DFT results

1. CaCo2B2 (space group Fddd): DFT (r2SCAN) planar-surface α$_s$ 47 %, LSPR quality factor −ε′/ε″ (λ = 633 nm) 0.04, reflectance R at λ = 633 nm 55 %, ΔR between polarizations at 633 nm 4 points, ratio of the second-largest to the largest principal plasma energy 0.89
2. Ni3Si6As2P7 (space group Imm2): DFT (r2SCAN) mean atomic volume 18 Å³/atom
3. Nb2C (space group Pnma): DFT (r2SCAN) hyperbolic bandwidth 0.00 eV, chroma C* 2, CIELAB L* 77, red–green coordinate a* 0.00, CIE b* 2, lowest plasma energy E$_p$ over electric-field directions 2.12 eV
4. Hf1 Li2 Rb2 Se4 (space group C2/m): Boltzmann equation in r2SCAN lattice thermal conductivity (κ$_{xx}$ + κ$_{yy}$ + κ$_{zz}$)/3 at 300 K in r2SCAN 1.6 W m⁻¹ K⁻¹
5. CdI2-type IrTe$_2$: r2SCAN+D4 magnetic moment per atom 0.0 μB per atom
6. Ir1 Rh2 Sc3 (space group P$\bar{3}$m1): DFT (r2SCAN) minimum over directions of the r2SCAN phonon-limited resistivity ρ at 300 K 4.08 μΩ cm, ρ$_{max}$/ρ$_{min}$ over crystal directions in r2SCAN 1.02, ρ$_{ph}$(77 K) from Ziman's formula with r2SCAN 0.58 μΩ cm, r2SCAN relative temperature coefficient of the electron-phonon resistivity, d(ln ρ)/dT, at 300 K 0.37 % per K, τ$_{Drude}$(300 K) 67.7 fs, plasma energy ħω_p (r2SCAN) 4.19 eV
7. O6 Pb3 Zr1 (space group R3): DFT (r2SCAN) magnetic moment per atom 0.0 μB per atom
8. As1 Na1 Te2 (space group Pc): r2SCAN+rVV10 E$_{form}$ -0.4 eV atom⁻¹
9. TiNbSbO6 (space group P21/c): r2SCAN with independent particles and HSE06's gap, where absorption reaches 1 per μm (remark: by direct transitions alone, 0.22 eV above the indirect gap) absorption onset (α = 1 μm⁻¹) 3.34 eV
10. Rb2MgSiO4 (space group Cmc21), temperature: 300: DFT (r2SCAN) highest principal lattice thermal conductivity (LTC) at 300 K from an r2SCAN phonon BTE calculation 1.92 W m⁻¹ K⁻¹, mean κ$_{lat}$ at 300 K with no phonon–isotope scattering (r2SCAN phonon BTE) 1.40 W m⁻¹ K⁻¹, four-phonon contribution to the total scattering rate of heat-carrying phonons at 300 K (BTE, r2SCAN) 19 %, κ-weighted median phonon MFP (r2SCAN, BTE, 300 K) 3.4 nm
11. F3 Li7 Mn2 O6 (space group P$\bar{3}$1m): r2SCAN+U mean atomic volume 8 Å³/atom
12. Ba2 Bi1 (space group R$\bar{3}$m), no spin: r2SCAN+rVV10 E$_{form}$ -0.8 eV atom⁻¹